Within GGA-PBEsol, Ag8SF6 (R-3) is found to have a volume per atom of 15.5 Å³ per atom.

Within GGA-PBEsol, Mg4SSe2Te (Fmm2) is found to have a volume per atom of 26.8 Å³ per atom.

Within HSE06, TiNbPd8 (P4/m) is found to have a volume per atom of 15.0 Å³ per atom.

BNH5Br (Cmc2_1) was studied in rev-vdW-DF2, where its volume per atom equals 10.7 Å³ per atom.